First-principles data

Crystal & Symmetry & Case & Theory & Density of states within about 0.4 eV of the Fermi level [states/eV per atom] \\
\hline
cubic WNi3 & Pm-3n, #223 & Pt incorporated on the Ni sublattice (Pt_Ni), dopant: Pt, 4.17% & r2SCAN & 0.387 \\
monoclinic Hf2PtGe2 & C2/m, #12 & - & MS-PBEl & 0.415 \\
tetragonal Lu5ScRu4Al2 & I4/mmm, #139 & - & OFR2 & 0.543 \\
tetragonal Au3Mg2Cu2 & I4mm, #107 & - & SCAN+rVV10 & 0.299 \\